{"compound": "YAl2Ge2", "space_group": "No. 164", "method": "r2SCAN meta-GGA", "magnetization M [μB/atom]": 0.00}
{"compound": "Ce8Pt2ZrO20", "space_group": "No. 1", "method": "r2SCAN+U", "magnetization M [μB/atom]": 0.00}
{"compound": "KIr(SO4)2", "space_group": "No. 12", "method": "HSE06 hybrid DFT", "magnetization M [μB/atom]": 0.00}
{"compound": "2H-MoSe2", "space_group": "P63/mmc", "method": "r2SCAN meta-GGA", "magnetization M [μB/atom]": 0.00}
{"compound": "NaSr2Co8Be3Si5", "space_group": "No. 123", "method": "r2SCAN meta-GGA", "magnetization M [μB/atom]": 0.00}
{"compound": "Ti4Ge4AsTe3", "space_group": "No. 99", "method": "r2SCAN meta-GGA", "magnetization M [μB/atom]": 0.00}
{"compound": "Cs8Mo3AsO16", "space_group": "No. 2", "method": "r2SCAN+U", "magnetization M [μB/atom]": 0.00}
{"compound": "Na2Y2Zr2N5", "space_group": "No. 164", "method": "r2SCAN+rVV10", "magnetization M [μB/atom]": 0.00}
{"compound": "ScW3B4", "space_group": "Amm2", "method": "GGA-PBEsol", "magnetization M [μB/atom]": 0.00}
{"compound": "Sn3SiS8", "space_group": "No. 12", "method": "r2SCAN+rVV10", "magnetization M [μB/atom]": 0.00}
{"compound": "BaAl2O4 (barium monoaluminate)", "space_group": "No. 162", "method": "r2SCANh", "magnetization M [μB/atom]": 0.00}
{"compound": "Pr2ZrS5", "space_group": "No. 62", "method": "r2SCAN meta-GGA", "remark": "4f moments left out", "magnetization M [μB/atom]": 0.00}